Calculated properties

crystal, symmetry, case, method, remark, result
a shorted capacitor of polar (Pca21) Hf0.5Zr0.5O2 (001) between Mo(110) electrodes, -, "8 cation planes thick, ordered alloy, bcc Mo strained to fit the film, single domain, polarization counted from cubic fluorite, with In in place of all the outermost cations and 1/2 O removed for each outermost cation at its top interface, at the bottom electrode", RPBE on r²SCAN+rVV10 geometries, the same calculation in r2SCAN+rVV10 missed its lab check; an interface reacted; includes any change in the interface's bonding, change in electron Schottky barrier height on polarization reversal (P away from minus toward the electrode) 0.29 eV
rhodium, "Fm-3m, #225", "Ru impurity on the (111) surface, unreconstructed, with the B step (close-packed, with a triangular microfacet), on the vicinal (332) surface with terraces 12.3 Å wide, one Ru per 8.0 Å of step, with Ru attached to the step as an adatom", GGA-PBEsol, -, height relative to the unrelaxed step edge -0.19 Å; lateral position relative to the bulk-terminated step edge (lower-terrace side positive) 2.14 Å; d_min(Ru-Rh) 2.47 Å
the gas-phase ligand exchange MoH3Cl + AlH3 → MoH4 + AlH2Cl, -, -, collision-limit rate theory on ωB97M-V//ωB97X-D3(BJ), "not checked against measurements; no saddle was found, and the real rate may be far lower; the pair may be trapped as a complex", decadic logarithm of an upper limit on the probability that a collision results in reaction at 100 °C in the high-pressure limit -0.1; decadic logarithm of an upper limit on the probability that a collision results in reaction at 200 °C in the high-pressure limit -0.1; decadic logarithm of an upper limit on the probability that a collision results in reaction at 300 °C in the high-pressure limit -0.2; decadic logarithm of an upper limit on the probability that a collision results in reaction at 400 °C in the high-pressure limit -0.2
the reaction SiI2CH2CHCH2* → CH2CHCH2* + SiI2* on Ni/Si-terminated NiSi(010) (axes b < a < c), -, -, rev-vdW-DF2, further bonds break past the saddle, "C-Si bond length in the transition state (breaking bond) 2.65 Å; transition-state imaginary-mode wavenumber with immobile slab atoms, sign dropped 187 cm^-1; net Bader charge of the adsorbate at the transition state -1.30 e; ZPE difference between transition state and initial state -0.08 eV"
amorphous In-Ga oxide (In:Ga = 2:1), -, "In atom (bonded to 6 O; 3.61 Å from the defect) at an O vacancy holding one H (charge +1; as H on metal; the missing O was bonded to 4 In; nearest metals In at 2.0 Å, In at 2.3 Å, In at 2.4 Å, In at 2.5 Å and In at 3.3 Å)", r²SCAN, "not checked against measurements; a learned potential made the glass; includes a lasting rearrangement of the glass; without the cell's charged background, about 0.2 eV higher per unit of positive charge; with the core hole its sign may differ", In 1s BE shift (initial state only) vs. mean In BE of the defect-free film -0.06 eV; initial-state In 1s core-level shift (CLS) from the same atom's binding energy in the pristine structure -0.35 eV
amorphous indium gallium oxide with an atomic In:Ga ratio of 1:2, -, "In atom (bonded to 6 O; 3.07 Å from the defect) at an O vacancy holding two H (charge +2; as one H on metal and a hydroxyl; the missing O was bonded to 3 Ga; nearest metals Ga at 1.8 Å, Ga at 2.3 Å, Ga at 2.7 Å, Ga at 3.0 Å and Ga at 3.0 Å)", HSE06 on r²SCAN geometries, "such values missed their lab check, which had only other elements; a learned potential made the glass", ¹¹⁵In quadrupole coupling C_Q (eQV_zz/h) 335 MHz
Cu(100) (clean surface), -, "Zn atom (in C2H5Zn; bonded to C, and to 4 Cu of the surface) of the adsorbed product of the step ZnEt2 → ZnEt* + Et*, coverage 0.99 per nm²", r²SCAN ΔSCF on r²SCAN+rVV10 geometries, "its lab check passed, but had no case like this; its calibration, in a metal, may not carry over; the product may have lower forms", "Zn 2p3/2 binding energy (referenced to the Fermi level, calibrated to one measured line) 1021.13 eV"
"Si0.5Ge0.5(100), with OH on each dimer's Si and H on its Ge, on alternate sides of the row", -, "C atom (in C5H13AlO; bonded to H, O and 2 C) of reacted AlMe2(OiPr) (turned into C5H14AlO2 (with OH from the slab, on Si)), coverage 0.82 per nm²", r²SCAN ΔSCF on r²SCAN+rVV10 geometries, not checked against measurements; one random arrangement of the alloy; other products may be lower, "initial-state part of the C 1s shift (relative to C bonded to H, O and 2 C in gaseous AlMe2(OiPr)) 0.82 eV"